Calculated properties

Within DFT (LDA), the ordered Mg0.5Hg0.5Te(100) surface (Pmn21, no. 31) (11.5 Å slab) is found to have an E_vac − E_VBM of 5.51 eV.

Within HISS+SOC, a (010) film of ScAlO3 (about 8 Å thick (on the ordered crystal's own axes), with Y for the outermost Sc) is found to have an E_vac − E_VBM of 6.27 eV.

Within DFT (r2SCAN), Te substituting for P (4-fold site) in WP2 (Cmc21) (1 in 24) is found to have a D(E) averaged from about 0.4 eV below to about 0.4 eV above EF of 0.171 states/eV per atom.

Cu2HPS4 (P1, no. 1) was studied in DFT-PBEsol, where its E_f equals -0.27 eV/atom.